| formula | system | functional | remark | E_ads per H2O on the clean slab (negative if exothermic) [eV] |
|---|---|---|---|---|
| T-phase (P42/nmc) ZrO2 (112) film with 8 layers of metal ions and vacuum on both sides | H2O adsorbed on both surfaces at 1 per 37 Å² each, indexed to lattice parameters 3.6, 3.6 and 5.2 Å | r²SCAN+rVV10 | this method missed its lab check; the bare film is only metastable; it may have no barrier to the lower form; only metastable | -2.310 |